1L-MoSeTe/1L-SnS2 / r²SCAN+rVV10 (remark: unreliable, as it has next to no gap) / interlayer adhesion energy: 14.69 meV/Å² / interlayer distance: 3.68 Å / potential step due to the interface dipole: -0.147 eV
Al2O3 (100) (C2/m) deposited on HgF2 (110) (Fm-3m) / r²SCAN+rVV10 / work of interfacial separation: 1.14 J/m2 / shortest distance across the interface: 1.82 Å / interface dipole potential step ΔV: 0.42 eV